Calculated properties

CuCdGa4Bi4 [C222], at 4.5 GPa | PBEsol | DOS near E$_{F}$ (about ±0.2 eV) 0.417 states/eV per atom
TiCaB$_{4}$C$_{4}$ [No. 83], -3% biaxial strain in the (001) plane, other dimensions held | LAK | DOS near E$_{F}$ (about ±0.2 eV) 0.129 states/eV per atom
NiCu3Al3 [Cm], -2.25% uniaxial strain along [010] | rSCAN | DOS near E$_{F}$ (about ±0.2 eV) 0.238 states/eV per atom
B1 NbC, -4.5% biaxial strain in the (111) plane, other dimensions held | PBEsol | DOS near E$_{F}$ (about ±0.2 eV) 0.331 states/eV per atom | Fermi velocity averaged over the Fermi surface 8.633 10⁵ m/s | strain energy E$_{s}$ 117.3 meV/atom | average of the two in-plane principal stresses (tension taken as positive) -41.81 GPa
CuTiAs [No. 194] | vdW-DF | DOS near E$_{F}$ (about ±0.2 eV) 0.486 states/eV per atom
AuKO$_{2}$ [No. 164] | PBE | DOS near E$_{F}$ (about ±0.2 eV) 0.496 states/eV per atom | Fermi velocity averaged over the Fermi surface 2.606 10⁵ m/s
In$_{3}$Sb [No. 25] | AM05 | DOS near E$_{F}$ (about ±0.2 eV) 0.501 states/eV per atom | Fermi velocity averaged over the Fermi surface 8.327 10⁵ m/s
L12 In$_{3}$Sc | LDA+U (remark: doubtful) | DOS near E$_{F}$ (about ±0.2 eV) 0.506 states/eV per atom | Fermi velocity averaged over the Fermi surface 5.719 10⁵ m/s
CoSc$_{3}$BC$_{3}$ [No. 8], +1.5% uniaxial strain along [100] | PBEsol | DOS near E$_{F}$ (about ±0.2 eV) 0.419 states/eV per atom
Bi$_{2}$GaTl [No. 115], on the lattice of InGaBi2 | TPSS (remark: doubtful) | DOS near E$_{F}$ (about ±0.2 eV) 0.286 states/eV per atom
InBSb$_{2}$ [No. 160] | PBE | DOS near E$_{F}$ (about ±0.2 eV) 0.206 states/eV per atom | Fermi velocity averaged over the Fermi surface 4.284 10⁵ m/s
WCrN$_{2}$ [No. 187] | PBEsol (remark: not the ground state) | DOS near E$_{F}$ (about ±0.2 eV) 0.788 states/eV per atom | Fermi velocity averaged over the Fermi surface 3.401 10⁵ m/s | spin polarization ratio near the Fermi energy 11.98 % | maximum local spin moment 0.335 μ_B
SnAu$_{2}$Ag [No. 216], on the lattice of AgCu2Sn | LDA | DOS near E$_{F}$ (about ±0.2 eV) 0.207 states/eV per atom | Fermi velocity averaged over the Fermi surface 11.58 10⁵ m/s
ZrHfN$_{2}$ [No. 187], -2.4% biaxial strain in the (0001) plane | PBEsol | DOS near E$_{F}$ (about ±0.2 eV) 0.278 states/eV per atom | strain energy E$_{s}$ 26.69 meV/atom | average of the two in-plane principal stresses (tension taken as positive) -15.40 GPa
PbCdTe2 [R-3m] | PBEsol | DOS near E$_{F}$ (about ±0.2 eV) 0.127 states/eV per atom
In$_{3}$AlN$_{2}$As$_{2}$ [No. 6], -2.25% uniaxial strain along [100] | SCAN | DOS near E$_{F}$ (about ±0.2 eV) 0.106 states/eV per atom
Co$_{3}$Mn [No. 221] | RPBE (remark: doubtful) | DOS near E$_{F}$ (about ±0.2 eV) 1.811 states/eV per atom | Fermi velocity averaged over the Fermi surface 2.303 10⁵ m/s
B2 FeCo [No. 221] | AM05 | DOS near E$_{F}$ (about ±0.2 eV) 0.675 states/eV per atom | Fermi velocity averaged over the Fermi surface 3.993 10⁵ m/s | spin polarization ratio near the Fermi energy -53.81 % | maximum local spin moment 2.746 μ_B [measured: ordered moment 3 μB (B2, for Fe, ordered alloy, approximate value, polarised neutron diffraction)]
Re$_{2}$S$_{3}$Se [No. 156], on the lattice of W2S3Se | PBE+D3(BJ) | DOS near E$_{F}$ (about ±0.2 eV) 0.790 states/eV per atom | spin polarization ratio near the Fermi energy 12.99 % | maximum local spin moment 0.251 μ_B
CoNi4Al5 [P4/mmm], -1% uniaxial strain along [100] | PBEsol | DOS near E$_{F}$ (about ±0.2 eV) 0.463 states/eV per atom | strain energy E$_{s}$ 0.515 meV/atom | uniaxial tensile stress (negative in compression) -1.629 GPa
AuSbTe$_{2}$ [No. 160], -4.5% biaxial strain in the (11-20) plane | PBE+D3 | DOS near E$_{F}$ (about ±0.2 eV) 0.551 states/eV per atom
InAuO [P4/mmm] | r2SCAN (remark: doubtful: it relaxed to a cell whose proportions differ from the given one's by over 8%) | DOS near E$_{F}$ (about ±0.2 eV) 0.258 states/eV per atom | Fermi velocity averaged over the Fermi surface 5.748 10⁵ m/s | C$_{11}$ 69.76 GPa | C$_{12}$ 85.38 GPa | C$_{13}$ 87.57 GPa | C$_{33}$ 154.8 GPa
GaScCuC$_{2}$ [No. 115] | PBEsol | DOS near E$_{F}$ (about ±0.2 eV) 0.815 states/eV per atom
fcc Pd | PBEsol | DOS near E$_{F}$ (about ±0.2 eV) 2.123 states/eV per atom | Fermi velocity averaged over the Fermi surface 2.967 10⁵ m/s
AgTe$_{3}$ [No. 229], -0.75% uniaxial strain along [111] | LDA (remark: doubtful) | DOS near E$_{F}$ (about ±0.2 eV) 0.383 states/eV per atom | Fermi velocity averaged over the Fermi surface 8.463 10⁵ m/s
Co$_{4}$NbTi [No. 216] | PBE | DOS near E$_{F}$ (about ±0.2 eV) 1.504 states/eV per atom | maximum local spin moment 0.004 μ_B
CuGe2SnO5 [P3m1], -0.75% uniaxial strain along [1-100] | LDA | DOS near E$_{F}$ (about ±0.2 eV) 0.280 states/eV per atom
MoNb$_{2}$Ti$_{2}$N$_{5}$ [No. 8], +1.2% biaxial strain in the (001) plane | PBEsol | DOS near E$_{F}$ (about ±0.2 eV) 0.446 states/eV per atom | strain energy E$_{s}$ 5.049 meV/atom | average of the two in-plane principal stresses (tension taken as positive) 6.871 GPa
LaTiAl2O6 [P4/mmm] | PBEsol | DOS near E$_{F}$ (about ±0.2 eV) 0.240 states/eV per atom | spin polarization ratio near the Fermi energy 99.92 % | maximum local spin moment 0.983 μ_B
Cu$_{4}$PtLu [No. 216] | PBE | DOS near E$_{F}$ (about ±0.2 eV) 0.640 states/eV per atom
LaZrBr2 [R3m] | LDA (remark: doubtful: the average over energy may be far from the value at the Fermi level itself, and can even change the other way) | DOS near E$_{F}$ (about ±0.2 eV) 1.114 states/eV per atom
FeBiO$_{3}$ [No. 161] | WC | DOS near E$_{F}$ (about ±0.2 eV) 0.607 states/eV per atom | spin polarization ratio near the Fermi energy -60.90 % | maximum local spin moment 2.325 μ_B [measured: ordered moment 3.75 μB (R3c, for Fe)]